Compound & Symmetry & System & Theory & Result \\
\hline
Ca3Al2Sb4 & Pnnm & temperature: 900, bands: hse06, carriers: holes, doping: 19 & AMSET without the carriers' screening of phonons (r2SCAN's bands fitted to HSE06's, with spin-orbit coupling) & hole mobility at 900 K (AMSET) 35 cm²/Vs; μh (AMSET, 900 K, second-best axis) 23 cm²/Vs; Fröhlich scattering fraction for holes in the impurity-free crystal at 900 K 98 %; hole POP scattering rate at 900 K (undoped crystal) 151.4 per ps; hole mobility at p = 10¹⁹ cm⁻³ and 900 K (AMSET) 31 cm²/Vs; electrical conductivity σ computed with AMSET for 10¹⁹ cm⁻³ hole doping at 900 K 52 S/cm \\
K2OsO4 & #55 & - & r2SCAN+rVV10 & magnetization M 0.00 μB per atom \\
Au2In3 & #194 & - & r²SCAN & magnetization M 0.00 μB per atom \\
MgZnTe2 & I-42d & - & HSE06 & calculated minimum vertical gap between the valence and conduction bands 2.79 eV; calculated band gap with SOC 2.50 eV \\